| Formula | Space group | System | Functional | Result |
|---|---|---|---|---|
| CaPbTe2 | P4/mmm | +0.8% biaxial strain in the (001) plane | PBE | lattice constant a 4.630 Å; lattice constant c 6.476 Å; density 6.009 g/cm³; mean distance to the nearest neighbour 3.238 Å; shortest distance from Pb to its first shell of neighbours 3.238 Å; longest distance from Pb to its first shell of neighbours 3.274 Å |
| SrV2P4O14 | P-1 | uniaxially strained by -1.5% along [010] | PBEsol | volume 12 Å³/atom |